Computed values

Crystal  Symmetry  Functional  Result
YMgGa6  P4/mmm, no. 123  r2SCAN meta-GGA  unscreened Drude plasma frequency ħω_p 7.42 eV; minimum unscreened ħω_p over polarizations 7.36 eV; position of the lowest plasmon resonance 14.02 eV; localized surface plasmon resonance quality factor −ε_1/ε_2 at 633 nm 0.98; solar absorptance α_s (opaque) 20 %; luminous transmittance T_lum for a 10 nm thin film 11 %
Ca5Zn  P4/mmm, no. 123  r2SCAN meta-GGA  unscreened Drude plasma frequency ħω_p 4.07 eV; minimum unscreened ħω_p over polarizations 3.85 eV; position of the lowest plasmon resonance 3.96 eV; photon-energy span of the clear window above the plasmon 0.00 eV; localized surface plasmon resonance quality factor −ε_1/ε_2 at 633 nm 2.0; solar absorptance α_s (opaque) 26 %
La2RuIrIn4  Amm2, no. 38  r2SCAN meta-GGA  unscreened Drude plasma frequency ħω_p 3.41 eV; minimum unscreened ħω_p over polarizations 2.99 eV; position of the lowest plasmon resonance 12.50 eV; solar absorptance α_s (opaque) 49 %; luminous transmittance T_lum for a 10 nm thin film 23 %; bandwidth of hyperbolic dispersion 0.00 eV
BaPdP2  Amm2, no. 38  r2SCAN+rVV10  unscreened Drude plasma frequency ħω_p 3.35 eV; minimum unscreened ħω_p over polarizations 1.76 eV; position of the lowest plasmon resonance 1.18 eV; photon-energy span of the clear window above the plasmon 0.00 eV; solar absorptance α_s (opaque) 64 %; luminous transmittance T_lum for a 10 nm thin film 43 %
AlTi3N4  Pm-3m, no. 221  r2SCAN meta-GGA  unscreened Drude plasma frequency ħω_p 6.71 eV; position of the lowest plasmon resonance 13.04 eV; localized surface plasmon resonance quality factor −ε_1/ε_2 at 633 nm 2.5; solar absorptance α_s (opaque) 32 %; luminous transmittance T_lum for a 10 nm thin film 77 %; average interband contribution to Im(ε) in the 800–2500 nm range 6.8
SrCu4AsP2  P4/mmm, no. 123  r2SCAN meta-GGA  unscreened Drude plasma frequency ħω_p 4.07 eV; minimum unscreened ħω_p over polarizations 3.94 eV; position of the lowest plasmon resonance 15.93 eV; solar absorptance α_s (opaque) 56 %; luminous transmittance T_lum for a 10 nm thin film 40 %; bandwidth of hyperbolic dispersion 0.00 eV
CaCePt2As2  P-3m1, no. 164  r2SCAN meta-GGA  unscreened Drude plasma frequency ħω_p 3.12 eV; minimum unscreened ħω_p over polarizations 0.90 eV; position of the lowest plasmon resonance 14.20 eV; solar absorptance α_s (opaque) 52 %; luminous transmittance T_lum for a 10 nm thin film 39 %; bandwidth of hyperbolic dispersion 0.09 eV
La2Ga3  Cmce  r2SCAN meta-GGA  unscreened Drude plasma frequency ħω_p 3.31 eV; minimum unscreened ħω_p over polarizations 1.89 eV; position of the lowest plasmon resonance 12.66 eV; solar absorptance α_s (opaque) 42 %; luminous transmittance T_lum for a 10 nm thin film 17 %; bandwidth of hyperbolic dispersion 0.00 eV
Ba2ZnGa3Sn4  P-4m2, no. 115  r2SCAN meta-GGA  unscreened Drude plasma frequency ħω_p 4.82 eV; minimum unscreened ħω_p over polarizations 1.37 eV; position of the lowest plasmon resonance 11.58 eV; solar absorptance α_s (opaque) 38 %; luminous transmittance T_lum for a 10 nm thin film 15 %; bandwidth of hyperbolic dispersion 0.38 eV
La2Pd3PtAl2  P3m1, no. 156  r2SCAN meta-GGA  unscreened Drude plasma frequency ħω_p 4.52 eV; minimum unscreened ħω_p over polarizations 3.52 eV; position of the lowest plasmon resonance 12.17 eV; localized surface plasmon resonance quality factor −ε_1/ε_2 at 633 nm 0.33; solar absorptance α_s (opaque) 40 %; luminous transmittance T_lum for a 10 nm thin film 45 %
Ca2Ag4In5  Immm, no. 71  r2SCAN meta-GGA  unscreened Drude plasma frequency ħω_p 4.89 eV; minimum unscreened ħω_p over polarizations 4.65 eV; position of the lowest plasmon resonance 10.86 eV; localized surface plasmon resonance quality factor −ε_1/ε_2 at 633 nm 0.42; solar absorptance α_s (opaque) 30 %; luminous transmittance T_lum for a 10 nm thin film 21 %
Nb8W  I4/mmm, no. 139  r2SCAN meta-GGA  unscreened Drude plasma frequency ħω_p 7.38 eV; minimum unscreened ħω_p over polarizations 6.94 eV; position of the lowest plasmon resonance 10.59 eV; localized surface plasmon resonance quality factor −ε_1/ε_2 at 633 nm 0.11; solar absorptance α_s (opaque) 31 %; luminous transmittance T_lum for a 10 nm thin film 20 %
HfCuGe  Pnma, no. 62  r2SCAN meta-GGA  unscreened Drude plasma frequency ħω_p 3.28 eV; minimum unscreened ħω_p over polarizations 2.96 eV; position of the lowest plasmon resonance 18.13 eV; solar absorptance α_s (opaque) 49 %; luminous transmittance T_lum for a 10 nm thin film 22 %; bandwidth of hyperbolic dispersion 0.00 eV
CoAuTe4  C2/m, no. 12  r2SCAN+rVV10  unscreened Drude plasma frequency ħω_p 3.83 eV; minimum unscreened ħω_p over polarizations 2.08 eV; position of the lowest plasmon resonance 17.64 eV; localized surface plasmon resonance quality factor −ε_1/ε_2 at 633 nm 0.29; solar absorptance α_s (opaque) 37 %; luminous transmittance T_lum for a 10 nm thin film 21 %
CaZnSb2  I4/mmm, no. 139  r2SCAN+rVV10  unscreened Drude plasma frequency ħω_p 3.91 eV; minimum unscreened ħω_p over polarizations 0.86 eV; position of the lowest plasmon resonance 14.09 eV; solar absorptance α_s (opaque) 50 %; luminous transmittance T_lum for a 10 nm thin film 41 %; bandwidth of hyperbolic dispersion 1.17 eV
CuNb4C2S4  P3m1  r2SCAN+rVV10  unscreened Drude plasma frequency ħω_p 3.46 eV; minimum unscreened ħω_p over polarizations 0.73 eV; position of the lowest plasmon resonance 21.89 eV; solar absorptance α_s (opaque) 54 %; luminous transmittance T_lum for a 10 nm thin film 34 %; bandwidth of hyperbolic dispersion 0.25 eV
LaRu  P63/mmc, no. 194  r2SCAN meta-GGA  unscreened Drude plasma frequency ħω_p 5.06 eV; minimum unscreened ħω_p over polarizations 3.14 eV; position of the lowest plasmon resonance 10.80 eV; solar absorptance α_s (opaque) 44 %; luminous transmittance T_lum for a 10 nm thin film 18 %; bandwidth of hyperbolic dispersion 0.00 eV
SrCo3Ga2  P6/mmm  r2SCAN meta-GGA  unscreened Drude plasma frequency ħω_p 4.10 eV; minimum unscreened ħω_p over polarizations 3.56 eV; position of the lowest plasmon resonance 14.10 eV; localized surface plasmon resonance quality factor −ε_1/ε_2 at 633 nm 0.33; solar absorptance α_s (opaque) 44 %; luminous transmittance T_lum for a 10 nm thin film 37 %
CaInTe2  P4/mmm, no. 123  r2SCAN+rVV10  unscreened Drude plasma frequency ħω_p 4.27 eV; minimum unscreened ħω_p over polarizations 3.46 eV; position of the lowest plasmon resonance 1.35 eV; interband absorption edge 1.56 eV; photon-energy span of the clear window above the plasmon 0.21 eV; solar absorptance α_s (opaque) 59 %
Ba2IrGa6  P-3m1, no. 164  r2SCAN meta-GGA  unscreened Drude plasma frequency ħω_p 3.37 eV; minimum unscreened ħω_p over polarizations 3.15 eV; position of the lowest plasmon resonance 11.68 eV; localized surface plasmon resonance quality factor −ε_1/ε_2 at 633 nm 0.46; solar absorptance α_s (opaque) 39 %; luminous transmittance T_lum for a 10 nm thin film 28 %
La2AgSi  Amm2, no. 38  r2SCAN meta-GGA  unscreened Drude plasma frequency ħω_p 2.23 eV; minimum unscreened ħω_p over polarizations 1.87 eV; position of the lowest plasmon resonance 12.03 eV; localized surface plasmon resonance quality factor −ε_1/ε_2 at 633 nm 0.01; solar absorptance α_s (opaque) 48 %; luminous transmittance T_lum for a 10 nm thin film 29 %
RuSbTe  Pmn21, no. 31  r2SCAN meta-GGA  unscreened Drude plasma frequency ħω_p 2.82 eV; minimum unscreened ħω_p over polarizations 2.32 eV; position of the lowest plasmon resonance 19.16 eV; solar absorptance α_s (opaque) 57 %; luminous transmittance T_lum for a 10 nm thin film 27 %; bandwidth of hyperbolic dispersion 0.00 eV
Y2CuAg  P4/mmm, no. 123  r2SCAN meta-GGA  unscreened Drude plasma frequency ħω_p 4.73 eV; minimum unscreened ħω_p over polarizations 4.51 eV; position of the lowest plasmon resonance 11.73 eV; localized surface plasmon resonance quality factor −ε_1/ε_2 at 633 nm 0.53; solar absorptance α_s (opaque) 38 %; luminous transmittance T_lum for a 10 nm thin film 49 %
MgHfZn2  P4/mmm  r2SCAN meta-GGA  unscreened Drude plasma frequency ħω_p 5.38 eV; minimum unscreened ħω_p over polarizations 5.33 eV; position of the lowest plasmon resonance 14.20 eV; localized surface plasmon resonance quality factor −ε_1/ε_2 at 633 nm 0.04; solar absorptance α_s (opaque) 39 %; luminous transmittance T_lum for a 10 nm thin film 28 %
Mg2NiGa  P63/mmc  r2SCAN meta-GGA  unscreened Drude plasma frequency ħω_p 5.34 eV; minimum unscreened ħω_p over polarizations 2.54 eV; position of the lowest plasmon resonance 13.83 eV; localized surface plasmon resonance quality factor −ε_1/ε_2 at 633 nm 0.17; solar absorptance α_s (opaque) 38 %; luminous transmittance T_lum for a 10 nm thin film 24 %
YSc3Mg4  P4/mmm, no. 123  r2SCAN meta-GGA  unscreened Drude plasma frequency ħω_p 3.62 eV; position of the lowest plasmon resonance 11.76 eV; localized surface plasmon resonance quality factor −ε_1/ε_2 at 633 nm 0.20; solar absorptance α_s (opaque) 43 %; luminous transmittance T_lum for a 10 nm thin film 28 %; bandwidth of hyperbolic dispersion 0.00 eV
Sr2AuZn4Ge3  P-4m2, no. 115  r2SCAN meta-GGA  unscreened Drude plasma frequency ħω_p 4.45 eV; minimum unscreened ħω_p over polarizations 2.77 eV; position of the lowest plasmon resonance 12.79 eV; solar absorptance α_s (opaque) 45 %; luminous transmittance T_lum for a 10 nm thin film 24 %; bandwidth of hyperbolic dispersion 0.00 eV
Ca2Au3Sn2  R-3m, no. 166  r2SCAN meta-GGA  unscreened Drude plasma frequency ħω_p 3.72 eV; minimum unscreened ħω_p over polarizations 3.03 eV; position of the lowest plasmon resonance 11.67 eV; localized surface plasmon resonance quality factor −ε_1/ε_2 at 633 nm 0.12; solar absorptance α_s (opaque) 39 %; luminous transmittance T_lum for a 10 nm thin film 22 %
Hf4MnZn3  P4/mmm, no. 123  r2SCAN meta-GGA  unscreened Drude plasma frequency ħω_p 2.68 eV; minimum unscreened ħω_p over polarizations 1.33 eV; position of the lowest plasmon resonance 15.76 eV; solar absorptance α_s (opaque) 47 %; luminous transmittance T_lum for a 10 nm thin film 19 %; bandwidth of hyperbolic dispersion 0.00 eV
kappa-phase Zr9Mo4Co  -  r2SCAN meta-GGA  unscreened Drude plasma frequency ħω_p 2.01 eV; minimum unscreened ħω_p over polarizations 1.93 eV; position of the lowest plasmon resonance 18.98 eV; localized surface plasmon resonance quality factor −ε_1/ε_2 at 633 nm 0.13; solar absorptance α_s (opaque) 36 %; luminous transmittance T_lum for a 10 nm thin film 17 %
Pd4Ga3Al  R3, no. 146  r2SCAN meta-GGA  unscreened Drude plasma frequency ħω_p 4.48 eV; minimum unscreened ħω_p over polarizations 4.37 eV; position of the lowest plasmon resonance 13.82 eV; solar absorptance α_s (opaque) 42 %; luminous transmittance T_lum for a 10 nm thin film 19 %; bandwidth of hyperbolic dispersion 0.00 eV
ScHf3  Pmm2  r2SCAN meta-GGA  unscreened Drude plasma frequency ħω_p 3.25 eV; minimum unscreened ħω_p over polarizations 2.64 eV; position of the lowest plasmon resonance 7.43 eV; solar absorptance α_s (opaque) 44 %; luminous transmittance T_lum for a 10 nm thin film 19 %; bandwidth of hyperbolic dispersion 0.00 eV